Simulation summary

TlReO4 (P4/nbm) / HSE06 / calculated band-gap energy: 3.64 eV
BaSrSbCl (#62) / HSE06 / calculated band-gap energy: 1.12 eV